Ti2CuZn [No. 225] by r2SCAN => ΔHf -0.14 eV/atom